Si, platinum–tellurium defect pair (Pt_Si–Te_Si), charge 0, atom: Te with 1 Pt at 2.57 Å and 3 Si at 2.57 Å, part of the defect; HSE06 ΔSCF on r²SCAN geometries (remark: such values missed their lab check, which had only other elements; the ground state's spin is unsure; one k-point can split like atoms by about 0.3 eV); Te 3d core-level shift with respect to Te_Si in the +2 charge state -1.12 eV
CdTe, hydrogen interstitial defect, charge +1, atom: Te with 1 H at 1.67 Å and 3 Cd at 2.93 to 2.94 Å, 1.7 Å from the defect; r²SCAN ΔSCF (remark: such values missed their lab check, which had only other elements); change in tellurium 3d binding energy from its perfect-crystal value 1.30 eV; initial-state contribution to the Te 3d core-level shift relative to the perfect crystal 1.02 eV; screening contribution to the Te 3d binding-energy shift with respect to the pristine crystal 0.28 eV